Task: estimate the ωB97M-V//ωB97X-D3(BJ) result for the gas-phase ligand exchange BBr(CH2CH3)2 + Zn(C2H5)2 → B(CH2CH3)3 + Zn(C2H5)Br (remark: not checked against measurements).
Answer: enthalpy barrier at 298 K with respect to the free reactants on the singlet potential energy surface -3.0 kJ/mol

Q: What does PBE0-D3(BJ)//ωB97X-D3(BJ) give for the reaction of SiH(CH₃)₃ with HBr to form SiHBr(CH₃)₂ and CH₄ in the gas phase (remark: the same calculation in ωB97M-V missed its lab check on activation energies)?
A: The enthalpy barrier at 298 K with respect to the free reactants on the singlet potential energy surface is 121.4 kJ/mol.

Q: What does ωB97M-V//ωB97X-D3(BJ) give for the gas-phase oxidative addition of CH₄ to NiCl₂ to form NiH(CH₃)Cl₂ (remark: this method missed its lab check on activation energies)?
A: The ΔH‡ (298 K, triplet path, vs. separated reactants) is 281.4 kJ/mol.

Q: What does CCSD(T)//ωB97X-D3(BJ) give for the gas-phase oxidative addition of CH₄ to Ir(CH₂CHCH₂)(CO)₂ to form IrH(CH₂CHCH₂)(CH₃)(CO)₂ (remark: the same calculation in ωB97M-V missed its lab check on activation energies; its basis overbinds saddles with such heavy atoms, so the barrier is probably too low)?
A: The enthalpy barrier at 298 K with respect to the free reactants on the singlet potential energy surface is 126.3 kJ/mol.

Q: What does CCSD(T)//ωB97X-D3(BJ) give for the reaction of Rh(OH)₂Cl with H₂O to form Rh(OH)₃ and HCl in the gas phase (remark: the same calculation in ωB97M-V missed its lab check on activation energies; its basis overbinds saddles with such heavy atoms, so the barrier is probably too low)?
A: The enthalpy barrier at 298 K with respect to the free reactants on the singlet potential energy surface is 53.6 kJ/mol.

Q: What does r2SCAN-D4//ωB97X-D3(BJ) (ωB97X-V for some structures) give for gas-phase ligand exchange between W(CH₃)₆ and BH₃ to form WH(CH₃)₅ and BH₂CH₃ (remark: not checked against measurements)?
A: The enthalpy barrier at 298 K with respect to the free reactants on the singlet potential energy surface is -10.0 kJ/mol.

Task: estimate the r2SCAN-D4//ωB97X-D3(BJ) result for the gas-phase abstraction Cu(P(CH3)3)Cp + H → Cu(P(CH2)(CH3)2)Cp + H2 (remark: the same calculation in ωB97M-V missed its lab check on activation energies).
Answer: activation enthalpy ΔH‡ at 298 K for the doublet pathway from isolated reactants 0.8 kJ/mol

Task: estimate the CCSD(T)//ωB97X-D3(BJ) result for the reaction of SiI₃OCH₃ with HI to form SiI₄ and CH₃OH in the gas phase (remark: the same calculation in ωB97M-V missed its lab check on activation energies; its basis overbinds saddles with such heavy atoms, so the barrier is probably too low).
Answer: enthalpy barrier at 298 K with respect to the free reactants on the singlet potential energy surface 100.3 kJ/mol